Simulation summary

BaPdGa [P21/c, #14] / HISS / near-Fermi-level density of states (DOS, window half-width ≈ 0.4 eV) 0.508 states/eV per atom
Mg2Cu3Si [R-3m, #166] / rev-vdW-DF2 / theoretical bandgap 0.00 eV
Rb3TaTe4 [I-43m] / HSE06 / theoretical bandgap 2.09 eV
Ti10Mn8FeCo [I4/mmm, #139] / MACE-MPA-0 (machine-learned potential) / cell volume per atom 13.2 Å³ per atom
LaCuPb [P63mc, #186], +1.5% (10-10) biaxial strain / r²SCAN+SOC / near-Fermi-level density of states (DOS, window half-width ≈ 0.2 eV) 0.210 states/eV per atom
KRb2Ag3BiSb [R3m] / WC (remark: doubtful: it includes the strain energy of another functional's geometry) / ΔE_f -0.26 eV atom⁻¹
Ca2CrSbO6 [C2/m, #12] / r²SCAN / electron effective mass m* 1.06 m₀
ZrPtS4 [P2/m, #10] / rev-vdW-DF2 / cell volume per atom 20.3 Å³ per atom
Ta2Pd4Ag3 [C2/m] / LDA / near-Fermi-level density of states (DOS, window half-width ≈ 0.2 eV) 0.336 states/eV per atom
YCu2P2Te2O4 [I4/mmm, #139] / rev-vdW-DF2 / near-Fermi-level density of states (DOS, window half-width ≈ 0.4 eV) 0.241 states/eV per atom
SrAu5Zn [I-4m2, #119] / LDA (VWN) (remark: doubtful: the k-mesh, or the interpolation on it, may be too coarse) / near-Fermi-level density of states (DOS, window half-width ≈ 0.2 eV) 0.386 states/eV per atom
MgMn2Pt9 [P4/mmm, #123] / HSE06 (remark: doubtful) / ΔE_f -0.63 eV atom⁻¹
Au4CoSn2S7 [C2, #5] / HSE06 (remark: not the ground state) / max. atomic spin moment m_s 2.583 μB
TiNb3O8 [P-3m1] / rev-vdW-DF2 / magnetic moment per atom 0.25 μB per atom
In4BNP4 [R3m], -3.6% uniaxial strain along [0001], other dimensions held / HSE06 / theoretical bandgap 0.41 eV
Ba5Sb2OTe [P4/mmm, #123] / PBEsol / cell volume per atom 37.1 Å³ per atom